First-principles data

chalcopyrite CuAlTe₂ / HSE06, on the structure from r2SCAN+rVV10 / electronic permittivity in HSE06 7.80
CsCuO (Cmcm, #63) / HSE06, on the structure from r2SCAN / electronic permittivity in HSE06 3.28
CoO₂ (C2/m, #12) / HSE06, on the structure from r2SCAN+U / electronic permittivity in HSE06 9.19
BiMg₂FeO₆ (R3, #146) / HSE06, on the structure from r2SCAN+U / electronic permittivity in HSE06 4.31